Computed values

a Si dangling bond (backed by two Si and one O) with added F near the interface of HfO2 on Si(001), 0.5 Å into the Si from interface 1, the upper (001) face of Si against HfO2 by DFT (r2SCAN) (remark: one site in one model; the site was built around H, so may be tight; a lower structure may be missing; not checked against measurements) → energy released on binding a free F atom, with the defect in charge state 0 both before and after 6.25 eV, E_bind (isolated F atom reference, E_F = E_VBM(Si), > 0 if bound) 6.25 eV, binding energy relative to an isolated F atom with the Fermi level at Si midgap (positive = bound) 6.25 eV, binding energy E_b with respect to a free F atom (E_F at the Si CBM, E_b > 0 if bound) 6.25 eV
V_O + F near the interface of a-SiO2 on a-InGaZnO4, 6.3 Å into the amorphous InGaZnO4 from interface 2 by HISS (remark: one site in one model; an unsure charge correction; a lower structure may be missing; not checked against measurements) → F binding energy with E_F at the valence band edge of a-InGaZnO4 (free-atom reference, positive = bound) 1.78 eV, binding energy with respect to atomic F (positive = exothermic binding) at E_F = E_V + E_g/2 of amorphous InGaZnO4 3.55 eV, binding energy E_b referenced to an isolated F atom, positive for a bound state, for the Fermi level at the conduction band minimum of amorphous InGaZnO4 5.33 eV